When the (0 0 1) surface plane of rocksalt zinc oxide in No. 225 (d<sub>slab</sub> = 6.5 Å) is calculated with DFT (PBE), the surface energy is 0.60 J m-2.

When the (1 1 0) surface plane of HfTiN<sub>2</sub> in No. 123 (d<sub>slab</sub> = 4.4 Å) is calculated with DFT (PBEsol), the surface energy is 1.62 J m-2.